DFT results

RPBE run on one adsorbed Cr atom on an Cu(111) substrate (remark: the same calculation in r2SCAN+rVV10 missed its lab check on metal adatoms) finished: adatom binding energy relative to the free atom (negative = bound) = -1.916 eV